DFT results

Crystal & Space group & System & Method & Remark & Result \\
\hline
amorphous In-Ga oxide (In:Ga = 2:1) & - & O atom (bonded to 2 In and 1 Ga at 1.85 to 2.16 Å), defect-free, quenched sample 3 & LAK on r2SCAN geometries & such values missed their lab check; a learned potential made the glass & NQCC C_Q for ¹⁷O 4.62 MHz \\
2H-tungsten diselenide & P6₃/mmc & selenium-site oxygen next to selenium-site oxygen, 2H polytype, at the measured lattice, charge 0, D3h symmetry, local vibrational mode: the 2nd highest of 4, shared by the defect's O and O & HSE06 & - & harmonic vibrational frequency 512 cm-1 \\
ditantalum nitride & P3̄1m & tantalum-site cadmium, element-rich limits at μi = μi(pure element) or where a vacancy formation energy reaches zero, other compounds neglected & r2SCAN & not checked against measurements & Cd impurity formation energy in the Ta-rich limit, referenced to bulk Cd 3.30 eV; Cd impurity formation energy in the N-rich limit, referenced to bulk Cd 1.76 eV \\
Si diffusion along the coincidence-site-lattice interface between Rh(111) and β-Si₃N₄(0001) & - & surface cell ratio 25:3, misorientation 30°, ε1 = 2% and ε2 = 2% in Si₃N₄ & PBEsol & the same calculation in r2SCAN missed its lab check; an idealized interface & segregation energy referenced to the solute's lowest-energy site in bulk Rh (negative values favor segregation) -0.86 eV \\
dimolybdenum carbide & Pbcn & carbon-site manganese, element-rich limits at μi = μi(pure element) or where a vacancy formation energy reaches zero, other compounds neglected & PBEsol on r2SCAN geometries & not checked against measurements & Mn impurity formation energy in the Mo-rich limit, referenced to bulk Mn 3.84 eV; Mn impurity formation energy in the C-rich limit, referenced to bulk Mn 4.45 eV \\
α-cristobalite SiO2(101) with 4.9 single silanols per nm² & - & reaction O-Si(SiCl3)Cl2* + Me2NNH2 → O-Si(SiCl3)Cl(NHNMe2)* + HCl (co-reactant's ligand exchange; following O-H* + Si2Cl6 → O-Si(SiCl3)Cl2* + HCl; the grafted Si is bonded to one O of the surface; SiCl3 = trichlorosilyl), 1.63 nm² cell & HSE06-D3(BJ)//r2SCAN+rVV10 & - & calculated thin-slab band gap with surface states for the starting surface 6.80 eV; pre-reaction HOMO level of the slab relative to E_vac -8.32 eV; slab ε_LUMO referenced to the vacuum level (before reaction) -1.52 eV; calculated final-state band gap Eg of the thin slab (with surface states, without any gas-phase product) 5.71 eV; energy of the slab's highest occupied state with respect to vacuum after reaction and desorption of any gaseous byproduct -6.96 eV; post-reaction slab LUMO (vs. vacuum, any volatile product removed) -1.25 eV \\
clean m-ZrO₂(1̄11) & - & ligand transfer O* + BBr3 → O-BBr2* + Br*, which hands Br to a top Zr atom (originally bonded to 6 O), periodic surface cell, 1.33 nm² in area & r2SCAN+rVV10 & the saddle covers only a later part of the step & ZPE correction to the activation energy from the adsorbed state -0.01 eV; change in zero-point energy from the separated reactants to the transition state 0.03 eV \\
amorphous Ga-Zn-O with Ga:Zn = 1:1 & - & O atom (bonded to 2 Ga and 1 Zn at 1.81 to 1.93 Å), quenched structure 5, no defects & r2SCAN with semicore states & such values missed their lab check; a learned potential made the glass & NQCC C_Q for ¹⁷O 5.54 MHz \\
Ge(100)-(2×1), with one OH and one H on each dimer, and every OH on the same side of the row & - & O atom (in HO4Ru; bonded to Ru, and to 2 Ge of the surface) of reacted RuO4 (turned into HO4Ru (with H from the slab, on Ge)), coverage 0.78 per nm² & r2SCAN ΔSCF on r2SCAN+rVV10 geometries & its lab check passed, but had no case like this; other products may be lower & O 1s BE (vs. E_vac of the adsorbate-free surface, one-point calibration to experiment) 535.50 eV \\
gaseous ScCp2H & - & name: bis(cyclopentadienyl)hydridoscandium & ωB97M-V without VV10//ωB97X-D3(BJ) & not checked against measurements & mean static electronic polarizability ⟨α⟩ 20.3 Å3 \\
SiH₃N(CH₃)₂* → SiH₂N(CH₃)₂* + H* on F-precovered, Si-terminated TaSi₂(101̄2) (15.7 F/nm²) & - & slab area 1.53 × 10⁻¹⁴ cm² per cell & RPBE//rev-vdW-DF2 & the layer has a lower arrangement that the search missed; the barrier may be too high, as the path starts above the reactants' lowest state; the surface itself rearranges; counts from the reactant's rearranged layer; the top may be too high, as its layer is in a higher form than the reactant's; the search may have missed a lower arrangement of the layer; may include a further rebuilding of the surface; any barrier to entering the layer is left out & transition-state energy referenced to the vapour-phase reactant 1.42 eV \\
magnesia & - & oxygen vacancy defect next to magnesium-site gallium, charge +1, atom: Mg with 5 O at 2.02 to 2.08 Å, 2.2 Å from the defect & PBEsol ΔSCF on r2SCAN geometries & such values missed their lab check, which had only other elements; the frozen core may make Mg's shifts 10 to 20% too large & Mg 2p core-level binding energy shift from the defect-free crystal 0.41 eV \\
bare Al(111) & - & ordered monolayer of the phosphonic acid C6H7O3P (R-PO(OH)2 → RPO3H* + ½ H2, R = phenyl), 3.63 molecules per nm², 1 per cell & BEEF-vdW on rev-vdW-DF2 geometries & this kind of calculation missed its lab check; such changes were mostly too negative; a thicker slab binds a little more weakly & WF shift vs. uncoated substrate -1.69 eV \\
amorphous In-Zn oxide (In:Zn = 1:1) & - & O atom (neighbours In at 2.02 Å (which has 5 O), In at 2.05 Å (5 O), Zn at 2.09 Å (5 O), Zn at 2.33 Å (5 O); 2.54 Å from the defect) at an O vacancy (charge +2; the missing O was bonded to 3 In and 1 Zn; nearest metals Zn at 1.8 Å, In at 2.5 Å, In at 2.7 Å, In at 2.7 Å and Zn at 3.0 Å) & r2SCAN & not checked against measurements; a learned potential made the glass; includes a lasting rearrangement of the glass; without the cell's charged background, about 0.2 eV higher per unit of positive charge; with the core hole its sign may differ & ΔEB(O 1s, initial state) with respect to the pristine-film O average -0.54 eV; ΔEB(O 1s, initial state) with respect to the same site in the defect-free cell -0.63 eV \\
Bi on W's site in amorphous Ta40W35Si25 & - & mean over sites & RPBE on r2SCAN geometries & not checked against measurements; a learned potential made the glass; only 2 sites gave a value & site-substitution energy against elemental bulk Bi and W 2.90 eV \\
monoclinic hafnia & P2₁/c & hafnium-site tungsten next to hafnium-site calcium, charge 0, atom: W with 7 O at 1.83 to 2.23 Å, part of the defect & HSE06 ΔSCF on r2SCAN geometries & such values missed their lab check, which had only other elements & W 4f core-level binding energy shift relative to substitutional W on the Hf site in charge state +2 -0.55 eV \\
pristine Mo(110) slab & - & band of the symmetric Mo-O stretch of O bonded to C and two Mo (2 modes per cell) at the reacting site after the step Ru(dmbd)(CO)3 → Ru(dmbd)(CO)2* + CO* (dmbd = 2,3-dimethylbutadiene), computational cell 1.1 nm² in area & rev-vdW-DF2 & such values missed their lab check in r2SCAN+rVV10; the product may have lower forms & mean harmonic wavenumber weighted by IR intensity 355 cm-1 \\
gallium antimonide & - & antisite antimony on the gallium sublattice, charge 0, atom: Sb with 4 Sb at 2.90 to 2.93 Å, part of the defect & PBEsol ΔSCF on r2SCAN geometries & such values missed their lab check, which had only other elements; one k-point can split like atoms by about 0.3 eV; less sure, as charge may have moved towards the hole & Sb 3d core-level binding energy shift from the defect-free crystal 0.33 eV \\
Hf₀.₇₅Zr₀.₂₅O₂, tetragonal, S.G. P42/nmc, 3.12% of cation sites occupied by Ge & - & fully relaxed Hf₂₃Zr₈GeO₆₄ supercell, one special quasi-random structure & r2SCAN+rVV10 & - & effective CN of O 3.2; mean bond length at O sites 2.118 Å \\
α-Al2O3 & R-3c & C on O's site next to Ga on Al's site, charge -1, spin 1/2, about C1 symmetry, nucleus: C with 1 Ga at 1.86 Å and 3 Al at 1.89 to 1.98 Å, part of the defect and with the most spin & r2SCAN on HSE06 geometries & in a test radical the isotropic part was over 25% off the all-electron value & ¹³C isotropic hyperfine parameter a_iso 92.6 MHz; dipolar part of the ¹³C hyperfine interaction, (A∥ − A_iso)/2 67.2 MHz \\
a single F adatom on Ir(110) & - & - & RPBE & not checked against measurements & energy change on adsorbing an isolated atom on the surface (negative if bound) -3.690 eV \\
α-quartz germania & P3₁21 & germanium-site phosphorus next to germanium-site aluminum, charge 0, C1 symmetry, local vibrational mode: the 3rd highest of 12, mainly a stretch of O-P & RPBE at r2SCAN's lattice & its lab check passed, but had no case like this & harmonic vibrational frequency 994 cm-1 \\
wurtzite AlN & P63mc & Ca on Al's site next to a vacancy of N, charge -1, spin 1/2, about C1 symmetry, nucleus: N with 4 Al at 1.86 to 1.91 Å, 4.91 Å from the atom with the most spin & HSE06 & - & isotropic ¹⁴N hfcc 22.6 MHz; ¹⁴N anisotropic hyperfine constant b (A∥ = a + 2b) 2.28 MHz; e²Qq/h (¹⁴N) 0.15 MHz; asymmetry parameter η 0.41; spin density integrated over the atom's Voronoi cell 0.053 electrons; PAW-sphere s spin population of the atom 0.008 electrons \\
second transition state in the aqueous cleavage of the Si-C bond of Si(OH)3-C6H5 (a cluster model of a low-k film, as made or after a plasma) by F⁻ & - & 3 further explicit waters, etchant at 1 mol/L, associative path; at this point: Si-C breaks and 2 H transfers & ωB97M-V/SMD//B3LYP-D4 & - & Wiberg index of the scissile Si–C bond to the leaving group 0.20; charge of the central Si in Knizia's intrinsic atomic orbital scheme 1.92 e; IAO-derived partial atomic charge on the C being displaced -0.45 e \\